Q: What does HSE06 give for Ba7Cu8PtSi16O48 (P1)?
A: The theoretical band gap is 2.31 eV.

Task: estimate the r2SCAN result for La2NdCuAl2O9 (C2/c) (remark: 4f moments left out).
Answer: net moment 0.00 μB/atom

Task: estimate the HSE06 result for Ag2HgSnSe3S (Cm).
Answer: theoretical least direct gap 0.60 eV

Q: What does r2SCAN give for the Hf4Ta4GeSi8As3SeS3(001) surface (P4mm)?
A: The surface energy is 0.26 J/m2.

Task: estimate the r2SCAN result for Ca7HgO8 (Fm-3m).
Answer: bulk modulus 118 GPa

Q: What does r2SCAN give for TaIr4Ge (Cm)?
A: The volume is 14.9 Å³/atom.

Q: What does r2SCAN give for GdDy3Ni4 (Pm)?
A: The bulk modulus is 80 GPa.

Q: What does r2SCAN give for CaCu(PO4)(OH) (P212121)?
A: The shear modulus is 47 GPa and the Young's modulus is 121 GPa.

Task: estimate the HSE06 without dispersion (on r2SCAN+U+rVV10's structures) result for Co3Si4O10(OH)2 (P-1) (scheme: MBD-FI, parts: layers).
Answer: exfoliation energy in HSE06 without a dispersion term -3.7 meV/Å²

Task: estimate the r2SCAN result for the VPt8(301) surface (I4/mmm).
Answer: work function 5.46 eV

Q: What does r2SCAN give for Ni2GeSi (P21/m) (remark: −0.58 eV on another face)?
A: The adsorption energy of Cl less that of OH by r2SCAN is -0.08 eV.

Task: estimate the r2SCAN+U result for Ba2Sr2Ni8V7MoO32 (C2).
Answer: shear modulus 47 GPa and Young's modulus 123 GPa

Q: What does r2SCAN+rVV10 give for Hg3AlAsSF4 (P3m1)?
A: The theoretical least direct gap is 2.03 eV.

Q: What does HSE06, as a correction to r2SCAN+rVV10 give for the CuAlTe2(001) surface (P-4m2)?
A: The ionisation energy by HSE06 is 4.97 eV and the electron affinity by HSE06 at the most stable face is 3.30 eV.

Task: estimate the r2SCAN+U result for Ni8CrGe7Te8O48 (C2).
Answer: bulk modulus 156 GPa

Task: estimate the r2SCAN+U result for MnTiO4 (P2/c).
Answer: shear modulus 120 GPa and Young's modulus 307 GPa

Task: estimate the r2SCAN result for BiW2O6 (C2/c).
Answer: density 9.77 g/cm³, energy above competing phases 110 meV/atom, cohesive energy 5.87 eV/atom and states at Fermi level 0.35 per eV per atom

Task: estimate the r2SCAN result for Hf3CO4 (Pnma).
Answer: electronic permittivity by r2SCAN 8.28

Task: estimate the r2SCAN result for the SiTe2(110) surface (I-43m).
Answer: surface energy 0.24 J/m2

Task: estimate the r2SCAN result for the (10-14) surface of Sc2TaC2 (P-3m1).
Answer: surface energy 2.40 J/m2

Q: What does r2SCAN give for ScNiAs (F-43m)?
A: The net moment is 0.00 μB/atom.

Q: What does r2SCAN+rVV10 give for the (911) surface of Pd8Au7In3 (Cmmm)?
A: The work function is 4.96 eV.

Task: estimate the r2SCAN result for the (102) surface of Li3Ti3W5Os5Ir3Si8 (Amm2).
Answer: surface energy 2.14 J/m2

Task: estimate the r2SCAN result for the HfAu(111) surface (Cmcm).
Answer: work function 4.17 eV

Task: estimate the r2SCAN result for the InAlCl4(211) surface (Pnma).
Answer: surface energy 0.08 J/m2

Task: estimate the BEEF-vdW, on RPBE's structures result for the Co2AlP(001) surface (P4/mmm) (slab: large).
Answer: adsorption energy of COOH by BEEF-vdW -0.41 eV, adsorption energy of HCOO by BEEF-vdW -0.64 eV and adsorption energy of COOH less that of HCOO by BEEF-vdW 0.23 eV

Task: estimate the r2SCAN+U result for AgVO4 (C2/c).
Answer: bulk modulus 13 GPa

Q: What does r2SCAN+rVV10 give for BaMg2N2 (P-3m1)?
A: The density is 4.57 g/cm³, the energy above competing phases is 69 meV/atom and the cohesive energy is 3.90 eV/atom.

Q: What does r2SCAN give for the Ag23PbHgO4(PO4)7(01-1) surface (P1) (remark: may be polar)?
A: The surface energy is 0.51 J/m2.

Task: estimate the r2SCAN+DMFT at 600 K with a fixed double counting, paramagnetic result for MnFe3BAs2 (P42/m) (double counting: fixed, kelvin: 600).
Answer: paramagnet's gap by DMFT 0.0 eV and largest instantaneous local moment along one axis by DMFT 2.77 μB

Task: estimate the r2SCAN+rVV10 result for In3Ga4O9(AsO4) (R-3).
Answer: theoretical band gap 1.50 eV

Q: What does HSE06 give for Ga2GeO5 (C2/c)?
A: The theoretical least direct gap is 4.44 eV and the theoretical band gap with spin-orbit coupling is 4.39 eV.